Simulation summary

compound & system & method & remark & ω$_{max}$ of H (harmonic) [cm-1] & net Bader charge of H [e] \\
\hline
an O vacancy holding one H in amorphous InGaZnO4 of low density (4.75 g/cm³) & charge -1, with H bonded to Ga at 1.59 Å, and 2.72 Å from the nearest O & DFT-r2SCAN & a learned potential made the glass; this method's wavenumbers just missed their lab check & 1727 & -0.46 \\